{"formula": "4H-silicon carbide", "case": "point defect Pt_C, 4H polytype, quasi-cubic (k) C site, charge +2", "xc": "HSE06 (partly with r²SCAN force constants) + T-matrix", "remark": "not checked against measurements; the defect's scattering is probably a little low; a charged defect's resonance can depend on the cell's size; from a small supercell, whose images affect the defect strongly", "lowest resonant phonon-scattering frequency (sharp or broad, from the scattering phase shifts) [THz]": 2.5}
{"formula": "α-aluminum oxide", "case": "point defect Cuᵢ, charge +1", "xc": "PBEsol (partly with r²SCAN force constants) + T-matrix", "remark": "not checked against measurements; the defect's scattering is probably a little low; a charged defect's resonance can depend on the cell's size; rough, as an atom is too loosely held to be harmonic", "lowest resonant phonon-scattering frequency (sharp or broad, from the scattering phase shifts) [THz]": 0.76}
{"formula": "AlN (aluminum nitride)", "case": "point defect C_Al, neutral, 1 unpaired electron, C relaxed off the site", "xc": "r²SCAN + T-matrix", "remark": "not checked against measurements; leaves out scattering by the defect's spin or reorientation", "lowest resonant phonon-scattering frequency (sharp or broad, from the scattering phase shifts) [THz]": 5.8}
{"formula": "ZnInGaO₄ (indium gallium zinc oxide)", "sg": "No. 160", "case": "point defect La_Ga, ordered model, neutral", "xc": "HSE06 (partly with r²SCAN force constants) + T-matrix", "remark": "not checked against measurements; the real, disordered material conducts heat much less well", "lowest resonant phonon-scattering frequency (sharp or broad, from the scattering phase shifts) [THz]": 2.0}